cubic MgBa2SeO6 (space group Fm-3m) by r²SCAN+D4 (remark: without LO-TO splitting) => highest zone-center phonon frequency 676 cm⁻¹
zinc silicate-V (space group Imma) by GGA-PBEsol (remark: without LO-TO splitting) => highest zone-center phonon frequency 890 cm⁻¹
Nb3Ga2 (space group P4/mbm) by GGA-PBEsol (remark: without LO-TO splitting) => highest zone-center phonon frequency 321 cm⁻¹
orthorhombic Mg2Cd2SeTe3 (space group Pmm2) by GGA-PBEsol (remark: without LO-TO splitting) => highest zone-center phonon frequency 272 cm⁻¹